Crystal, Symmetry, Case, Functional, Result
Al2B2N3Sb, P-6m2, -, rev-vdW-DF2, E_f 1.96 eV atom⁻¹
PtIrGeSi, #31, +2% uniaxial strain parallel to [010], LDA (VWN), density of states within about 0.2 eV of the Fermi energy 0.184 states/eV per atom